DFT results

## cubic ZnS (F-43m) with Ga on 1.56% of the Zn sites (4.0×10²⁰ cm⁻³), periodic array of neutral dopants, at the undoped r2SCAN lattice, no spin-orbit coupling
LAK on r²SCAN geometries results
remark: not checked against measurements
calculated Ga s in-gap level position (majority spin, mean) relative to the valence band maximum: 2.70 eV
calculated bottom of the Ga s in-gap level in the majority-spin channel, referenced to the valence band maximum: 2.55 eV
calculated upper edge of the majority-spin gallium s level in the band gap above the valence-band maximum: 2.74 eV
occupancy of the majority-spin in-gap Ga s level: 100 %
percentage of the majority-spin Ga s in-gap level residing on the Ga atom: 40 %